Calculated properties

crystal & symmetry & system & theory & remark & formation energy [eV] \\
\hline
trigonal C1 Nb1 Ta1 & #156 & neutral Ta-on-Nb antisite, supercell size: 27 atoms, reference: pure elements & PET-OMAD-S (machine-learned potential) & - & -0.16 \\
tetragonal K3 Nb2 O9 Ta1 & #99 & neutral Nb vacancy (site 2 of 2), supercell size: 30 atoms, reference: pure elements & GGA-PBEsol & - & 17.36 \\
Ga1 Sb1 & - & neutral Ga vacancy, antimony-rich, 32 atoms/cell & GGA-PBE & doubtful & 1.26 \\
trigonal S2 Se2 Ta1 W1 & #156 & neutral S vacancy (next to 3 W), supercell size: 24 atoms, reference: pure elements & PBE+D3(BJ) & - & 3.93 \\
monoclinic O3 Si1 Zn1 & #8 & neutral Zn vacancy (4-fold site), supercell size: 40 atoms, reference: pure elements & MACE-MPA-0 (machine-learned potential) & doubtful: the cells may differ in a second way, such as a distortion that only some of them made, so their differences needn't come from the stated change & 2.84 \\
monoclinic N2 O1 Si1 Ti1 & #9 & neutral Li in an interstitial position, supercell size: 30 atoms, reference: pure elements & GGA-PBE & - & -0.77 \\
Cs2FeCdC6N6 & Fm-3m & neutral N vacancy, 32-atom cell, from the pure elements & PET-OMat-S (machine-learned potential) & - & 4.03 \\
orthorhombic Ba2 O6 Sn1 Ti1 & #38 & neutral O vacancy (next to 1 Sn and 1 Ti), supercell size: 30 atoms, reference: pure elements & GGA-PBEsol & - & 4.23 \\
trigonal Cd5 S3 Se3 Zn1 & #156 & neutral S vacancy (site 1 of 3), supercell size: 48 atoms, reference: pure elements & GGA-PBEsol & - & 2.70 \\
Mg4ZnS5 & C2/m & neutral Mg vacancy (site 1 of 2), 30-atom cell, from the pure elements & GGA-PBE & - & 4.98 \\
rhombohedral Hg1 Mg1 Se1 Te1 & #160 & neutral Se vacancy, supercell size: 28 atoms, reference: pure elements & PET-MAD-S 1.6 (machine-learned potential) & - & 2.62 \\
orthorhombic Al3 Cu2 & #71 & neutral Cu vacancy, aluminum-rich, 35 atoms/cell & PET-OMAD-S (machine-learned potential) & - & 0.52 \\
trigonal Ge5 Pb2 Si5 & #156 & neutral Si vacancy (site 3 of 5), supercell size: 36 atoms, reference: pure elements & GGA-PBEsol & - & 2.80 \\
beta-Si$_3$N$_4$ & - & neutral Si vacancy, silicon-rich, 42 atoms/cell & optB88-vdW & doubtful: it includes the strain energy of another functional's geometry & 11.23 \\
monoclinic F3 O2 Ta2 & #15 & neutral Ta vacancy, supercell size: 28 atoms, reference: pure elements & SevenNet-l3i5 (machine-learned potential) & - & -0.05 \\
Sr2HfSnO6 & C2/m & neutral O vacancy (4-fold site), 30-atom cell, from the pure elements & DFT-LDA & - & 5.12 \\
B20 RuSi & - & neutral F in an interstitial position, silicon-rich, 32 atoms/cell & revTPSS & doubtful: it includes the strain energy of another functional's geometry & 2.28 \\
monoclinic Al2 As1 Ga2 P3 & #6 & neutral As self-interstitial, supercell size: 32 atoms, reference: pure elements & r²SCAN+D3(BJ) & doubtful: it includes the strain energy of another functional's geometry & 4.35 \\
monoclinic Mg1 O6 Sn5 & #8 & neutral Sn vacancy (site 5 of 5), supercell size: 36 atoms, reference: pure elements & r²SCAN+rVV10 & doubtful: it includes the strain energy of another functional's geometry & 2.54 \\
orthorhombic Au3 Cu3 Sn2 & #38 & neutral Au-on-Cu antisite (11-fold site), supercell size: 32 atoms, reference: pure elements & DFT-LDA & - & -0.15 \\
W2Mo3S3Se7 & Cm & neutral S-on-Mo antisite (next to 6 Se), 30-atom cell, from the pure elements & rVV10 & doubtful: it relaxed to a cell whose proportions differ from the given one's by over 8% & 4.41 \\
cubic O3 W1 & #221 & neutral O vacancy, tungsten-rich, 32 atoms/cell & vdW-DF & doubtful: it includes the strain energy of another functional's geometry & 0.36 \\
trigonal Ni2 Pd1 & #164 & neutral Pd-on-Ni antisite, nickel-rich, 27 atoms/cell & GGA-PBEsol & - & -0.27 \\
monoclinic Al3 As1 P1 Sb1 & #8 & neutral Sb vacancy, supercell size: 36 atoms, reference: pure elements & SCAN & doubtful: it includes the strain energy of another functional's geometry & 3.37 \\
rock-salt SnTe & Fm-3m & neutral Te vacancy, 32-atom cell, Te-rich & GGA-PBE & doubtful & 1.74 \\
MoIr & P-6m2 & neutral N interstitial, 36-atom cell, Mo-rich & GGA-PBEsol & - & 1.36 \\
rhombohedral Al3 In1 O6 & #146 & neutral In-on-Al antisite (site 2 of 3), supercell size: 40 atoms, reference: pure elements & WC & doubtful: it includes the strain energy of another functional's geometry & 4.42 \\
WMo3Te8 & Pmm2 & neutral Te vacancy (site 2 of 4), 24-atom cell, from the pure elements & rev-vdW-DF2 & - & 2.88 \\
cubic As3 Ga4 N1 & #215 & neutral Ga vacancy, supercell size: 32 atoms, reference: pure elements & PET-OMAD-S (machine-learned potential) & - & 2.32 \\
rhombohedral Al1 Cu1 Te2 & #166 & neutral Cu-on-Al antisite, supercell size: 28 atoms, reference: pure elements & GGA-PBEsol & - & 0.86 \\
zinc-blende CdO & - & neutral Li in an interstitial position, oxygen-rich, 32 atoms/cell & PBE+D3(BJ) & doubtful: it includes the strain energy of another functional's geometry & -2.08 \\
cubic C3 N6 Na5 & #229 & neutral N vacancy, supercell size: 28 atoms, reference: pure elements & MACE-MPA-0 (machine-learned potential) & - & 0.34 \\